Computed values

1. rutile HfO2 (space group P42/mnm): GGA-PBEsol relative energy E_rel (reference: Pca21 structure) 35.02 meV/atom